H₂O₃S (P1, #1); vdW-DF-cx (remark: doubtful); hole mass (harmonic mean over directions): 3.342 m_e
Li2SiO3 (Cmc21), -3.6% biaxial strain in the (001) plane; DFT (LDA); hole mass (harmonic mean over directions): 2.865 m_e
ordered In₀.₅GaAl₀.₅O₃ (R3, #146); DFT-PBE; hole mass (harmonic mean over directions): 1.706 m_e; shear modulus (Hill average): 84.97 GPa; Young's modulus (Hill average): 220.9 GPa; elastic constant C11: 342.0 GPa; elastic constant C12: 150.2 GPa
AsNa (P2₁2₁2₁, #19), at 2 GPa; DFT (LDA); hole mass (harmonic mean over directions): 0.566 m_e